Calculated properties

cubic Rb$_{2}$SeI$_{6}$ in Fm$\bar{3}$m, No. 225 by HSE06 → formation energy from the elements -0.79 eV per atom
tetragonal silver tin antimonide AgSn$_{2}$Sb in P4/mmm, No. 123 by BEEF-vdW → formation energy from the elements 0.15 eV per atom
monoclinic Sr$_{2}$Mo$_{2}$CP$_{2}$ in C2/m, No. 12 by MACE-MPA-0 (machine-learned potential) → formation energy from the elements -0.63 eV per atom
tetragonal Pd-Li compound Pd$_{8}$Li in I4/mmm, No. 139 by HSE06 → formation energy from the elements -0.16 eV per atom
YNi2Ge in P63/mmc by PET-OMat-S (machine-learned potential) → formation energy from the elements -0.60 eV per atom
Li4B4TeSSe6 in P1 by PBEsol → formation energy from the elements -0.55 eV per atom
kesterite-type Cu$_{2}$ZnSnSe$_{4}$ by SOGGA → formation energy from the elements -0.34 eV per atom [measured: formation enthalpy = -391.91 kJ/mol (298 K, calorimetry from elements)]
rhombohedral Ir-Co-Ni compound IrCo$_{3}$Ni$_{3}$ in R3m, No. 160 by PBEsol → formation energy from the elements 0.07 eV per atom
tetragonal Rh-Pt-Al compound RhPtAl$_{2}$ in P4/mmm, No. 123 by r²SCAN → formation energy from the elements -1.10 eV per atom
YNi2Ge2 in P4/nmm by HSE06 → formation energy from the elements -0.75 eV per atom
orthorhombic magnesium gallium telluride MgGa$_{2}$Te$_{4}$ in Ama2, No. 40 by PBEsol → formation energy from the elements -0.40 eV per atom
rhombohedral niobium tin platinum telluride NbSnPtTe$_{6}$ in R3, No. 146 by PET-OMat-S (machine-learned potential) (remark: doubtful: it includes the strain energy of another functional's geometry) → formation energy from the elements -0.27 eV per atom
monoclinic Hg$_{3}$HfSe$_{2}$Br$_{6}$ in P2$_{1}$/c, No. 14 by PBEsol → formation energy from the elements -0.90 eV per atom
FeSn4 in P4/mcc by HSE06 → formation energy from the elements 0.34 eV per atom
rhombohedral cobalt silicide Co$_{3}$Si$_{2}$ in R$\bar{3}$m, No. 166 by PBEsol → formation energy from the elements -0.48 eV per atom
orthorhombic Hf$_{2}$TaC$_{2}$N in Imm2, No. 44 by r2SCAN+SOC → formation energy from the elements -1.27 eV per atom